Computed values

Calculations on Ca2MgNi9 in R-3m, No. 166 with r2SCAN + spin-orbit coupling yield a MAE/V of 0.45 MJ/m³, a magnetic anisotropy energy (MAE) of 0.051 meV per magnetic atom, an anisotropy field Ba of 4.7 T, a magnetic hardness parameter κ of 3.11 and a theoretical maximum energy product of 12 kJ/m³.

With HSE06, we obtain for Vac(As) in AsCuGa2S2 in I-4m2, No. 119 a (+/−) CTL above the VBM of 0.37 eV and a (+/−) CTL below the CBM of 0.79 eV.

With r²SCAN, we obtain for InScY2 in P4/mmm, No. 123 an elastic anisotropy (universal index) of 0.38.

With r2SCAN + spin-orbit coupling, we obtain for holes in barium metasilicate in C2/c, No. 15 (remark: The holes are so heavy that they may hop rather than move in bands, which the calculation assumes) a (S²σ/τ)_max at room temperature of 3.7 ×10¹⁰ W/(m K² s).

Calculations on N(i) in Hf2N2S in Immm, No. 71 (in the growth that favours it most) with r2SCAN with HSE06 band edges yield an E_form at the VBM (q = +3) of 1.81 eV.

With r²SCAN, we obtain for CoCrTa in Imma, No. 74 a Curie–Weiss θ of 149 K.

Calculations on InMg2MoO6 in P1, No. 1 with r2SCAN+U yield an RMS atomic displacement (Mg, a axis, 298 K) of 0.071 angstrom, a Mg rms displacement from equilibrium along b, ⟨u_b²⟩^(1/2), at 298 K of 0.072 angstrom, a u_rms of Mg along c at 298 K of 0.076 angstrom, an RMS atomic displacement (In, a axis, 298 K) of 0.062 angstrom, an In rms displacement from equilibrium along b, ⟨u_b²⟩^(1/2), at 298 K of 0.064 angstrom and a u_rms of In along c at 298 K of 0.068 angstrom.

Calculations on AgAu2In2 in P4/mbm with r²SCAN yield a zz component of the Au electric-field-gradient tensor in its principal axis system of 8.18 ×10²¹ V/m², an asymmetry parameter η of the Au EFG tensor of 0.57, a magnitude of e²qQ/h at the Au site of 108 MHz and a highest Au NQR frequency of 57.0 MHz.

Calculations on LaH2 on GaN(000-1) with r2SCAN with HSE06 band edges (remark: this method failed its lab check) yield an n-type SBH of 0.20 eV and a p-type SBH of 2.96 eV.

With r2SCAN with HSE06 band edges, we obtain for Al(Hf) in antipolar orthorhombic hafnium(IV) oxide (in the growth that favours it most) an E_form at the VBM (q = +3) of 0.53 eV, an E_form at the VBM (q = +2) of 1.20 eV, an E_form at the VBM (q = +1) of 1.57 eV, an E_form at the VBM (q = 0) of 3.14 eV and an E_form at the VBM (q = -1) of 4.20 eV.

With r2SCAN+U, we obtain for CoCrO12V4 in P1, No. 1 an RMS atomic displacement (Co, a axis, 298 K) of 0.098 angstrom, a Co rms displacement from equilibrium along b, ⟨u_b²⟩^(1/2), at 298 K of 0.082 angstrom, a u_rms of Co along c at 298 K of 0.088 angstrom, an RMS atomic displacement (Cr, a axis, 298 K) of 0.081 angstrom, a Cr rms displacement from equilibrium along b, ⟨u_b²⟩^(1/2), at 298 K of 0.073 angstrom and a u_rms of Cr along c at 298 K of 0.078 angstrom.

Calculations on As2CuFe2H2O10 in P-1, No. 2 (at 300 K) with r2SCAN+U yield a lattice thermal conductivity κL of an individual 100 nm crystallite along the b axis of 4.5 W/(m K) and a grain-interior phonon thermal conductivity parallel to c at 100 nm grain size of 3.4 W/(m K).

With r²SCAN, we obtain for YIr3B in Pm-3m a zz component of the Ir electric-field-gradient tensor in its principal axis system of -9.61 ×10²¹ V/m², an asymmetry parameter η of the Ir EFG tensor of 0.00, a magnitude of e²qQ/h at the Ir site of 190 MHz and a highest Ir NQR frequency of 94.8 MHz.

With r²SCAN, we obtain for Sm9Ga4 in I4/m a convex hull distance ΔE_hull of 5 meV atom⁻¹.

Calculations on Cu4Pd3Pt2 in C2/m, No. 12 with r²SCAN yield a zz component of the Pt electric-field-gradient tensor in its principal axis system of -1.30 ×10²¹ V/m² and an asymmetry parameter η of the Pt EFG tensor of 0.10.

Calculations on electrons in InTe2Se in P21/m with r2SCAN + spin-orbit coupling (remark: The undoped crystal's own electrons and holes change the coefficient by 10 μV/K or more up to 10²¹ per cm³ at 300 K, up to 10²¹ at 600 K and up to 10²¹ at 900 K, and the second set's often at heavier doping and lower temperature too. Those values, of which some even have their sign reversed, hang on the overlap, and on giving electrons and holes the same relaxation time. r2SCAN can close a real gap) yield a 300 K Seebeck coefficient when doped to 1e+21 carriers per cubic centimeter of 1 μV/K.